crystal & symmetry & system & method & Cauchy shear stress at 1.4% shear strain [GPa] & Cauchy shear stress at 3.5% shear strain [GPa] & Cauchy shear stress at 7% shear strain [GPa] & Cauchy shear stress at 10.5% shear strain [GPa] \\
\hline
Ir & Fm-3m & sheared along [11-2] on the (111) plane with hydrostatic pressure held at 4 GPa, remaining stresses relaxed, stress and strain referenced to the hydrostatically compressed crystal & r2SCAN & 3.04 & 7.43 & 13.8 & 18.6 \\